Computed values

ordered Ga0.5Al0.5P0.5As0.5 [Pmm2]
functional: PBEsol
remark: without LO-TO splitting
top zone-centre optical mode: 422 cm^-1

SrCaCo2In8 [Pmm2]
functional: PET-OMat-S (machine-learned potential)
remark: without LO-TO splitting
top zone-centre optical mode: 232 cm^-1

CdAu6Mn [C2/m]
functional: MACE-MPA-0 (machine-learned potential)
remark: without LO-TO splitting
top zone-centre optical mode: 142 cm^-1

ordered TiVSi2As1.5P0.5 [I4mm]
functional: PBEsol
remark: without LO-TO splitting
top zone-centre optical mode: 518 cm^-1

Co8MoNb2Ta [P3m1]
functional: MACE-MPA-0 (machine-learned potential)
remark: without LO-TO splitting
top zone-centre optical mode: 305 cm^-1

W3NP [I4/mcm]
functional: PBEsol
remark: without LO-TO splitting
top zone-centre optical mode: 750 cm^-1

AlGa2N2P [Imm2]
functional: MACE-MPA-0 (machine-learned potential)
remark: without LO-TO splitting
top zone-centre optical mode: 536 cm^-1

AuCuZn2 [Pmmn], -0.8% biaxial strain in the (001) plane
functional: PET-OMat-S (machine-learned potential)
remark: without LO-TO splitting
top zone-centre optical mode: 200 cm^-1

Ga2PdMn [P4/mmm]
functional: PBEsol
remark: not the ground state; without LO-TO splitting
top zone-centre optical mode: 245 cm^-1

AlNi12As3 [P4/mmm]
functional: SevenNet-0 (machine-learned potential)
remark: without LO-TO splitting
top zone-centre optical mode: 235 cm^-1

Al6Si5 [R-3c]
functional: MACE-MPA-0 (machine-learned potential)
remark: without LO-TO splitting
top zone-centre optical mode: 370 cm^-1

Cu5NiRh4 [P3m1]
functional: MACE-MPA-0 (machine-learned potential)
remark: without LO-TO splitting
top zone-centre optical mode: 242 cm^-1

AuCuSr4Sb2 [P4/mmm]
functional: PBEsol+D3(BJ)
remark: without LO-TO splitting
top zone-centre optical mode: 155 cm^-1

Ag4CoY5 [P4/mmm]
functional: PET-OMat-S (machine-learned potential)
remark: without LO-TO splitting
top zone-centre optical mode: 176 cm^-1

BiInNaH [P6_3mc]
functional: PET-MAD-S 1.6 (machine-learned potential)
remark: without LO-TO splitting
top zone-centre optical mode: 1505 cm^-1

ordered Mg0.5Cd0.5S0.75Se0.25 [R3m]
functional: PET-OMat-S (machine-learned potential)
remark: without LO-TO splitting
top zone-centre optical mode: 358 cm^-1

ordered CdPb2I5.5Br0.5 [Pm]
functional: rVV10
remark: without LO-TO splitting
top zone-centre optical mode: 130 cm^-1

YNb2Al4 [I4/mmm]
functional: MACE-MPA-0 (machine-learned potential)
remark: without LO-TO splitting
top zone-centre optical mode: 304 cm^-1

BiIn2LaSe4 [P2/m]
functional: PBEsol
remark: without LO-TO splitting
top zone-centre optical mode: 155 cm^-1

Ir7Ni [I4/mmm]
functional: GFN1-xTB (tight binding)
remark: without LO-TO splitting
top zone-centre optical mode: 133 cm^-1

NiHf2Si2 [C2/m]
functional: PBEsol
remark: without LO-TO splitting
top zone-centre optical mode: 433 cm^-1

NbScO4 [Cmmm], uniaxial strain ε = -1.6% along [100]
functional: PBEsol
remark: without LO-TO splitting
top zone-centre optical mode: 819 cm^-1

ordered Ba0.5Sr0.5Ca2PAs [I4mm]
functional: PBEsol
remark: without LO-TO splitting
top zone-centre optical mode: 333 cm^-1

ordered Hg0.25Cd0.75Se0.25Te0.75 [Cm]
functional: PET-OMAD-S+D3(BJ) (machine-learned potential)
remark: without LO-TO splitting
top zone-centre optical mode: 176 cm^-1

Cu3NiPt2 [C2/m]
functional: EAM (force field)
remark: without LO-TO splitting
top zone-centre optical mode: 275 cm^-1

C3H5NSe2 [P-1]
functional: r²SCAN+D3(BJ)
remark: without LO-TO splitting
top zone-centre optical mode: 3216 cm^-1

Y6P3As2Bi [C2/m]
functional: PET-OMat-S (machine-learned potential)
remark: without LO-TO splitting
top zone-centre optical mode: 281 cm^-1

Ru4Hf3Ge4 [Immm]
functional: PET-OMat-S (machine-learned potential)
remark: without LO-TO splitting
top zone-centre optical mode: 300 cm^-1

Hg3SnSeTe3 [R3m]
functional: MACE-MPA-0 (machine-learned potential)
remark: without LO-TO splitting
top zone-centre optical mode: 120 cm^-1

KMg2F5 [Immm]
functional: PET-MAD-S 1.6 (machine-learned potential)
remark: without LO-TO splitting
top zone-centre optical mode: 478 cm^-1

CdGeCl6 [R-3]
functional: SevenNet-0+D3(BJ) (machine-learned potential)
remark: without LO-TO splitting
top zone-centre optical mode: 320 cm^-1

AlTa2V3 [P4/mmm]
functional: PET-OMat-S (machine-learned potential)
remark: without LO-TO splitting
top zone-centre optical mode: 316 cm^-1